Crystal & Space group & Theory & Remark & ΔHf [eV/atom] \\
\hline
CuCo₅ & P6̄2m, no. 189 & DFT-r2SCAN & - & 0.0 \\
Sn₄RuP₄ & P1, no. 1 & DFT-r2SCAN & - & -0.2 \\
ZrW₂B₂ & I4/mmm, no. 139 & LDA+SOC & doubtful: it includes the strain energy of another functional's geometry & -0.4 \\
In₂SnS & I4̄2d, no. 122 & BEEF-vdW & - & -0.2 \\